| crystal | symmetry | method | remark | energy of mixing ΔE<sub>mix</sub> (reference states: HfS<sub>2</sub> and ZrS<sub>2</sub>, both in space group P-3m1) [meV/atom] |
|---|---|---|---|---|
| trigonal ZrHf<sub>2</sub>S<sub>6</sub> | P-31m, No. 162 | HSEsol | doubtful: it includes the strain energy of another functional's geometry | 0.552 |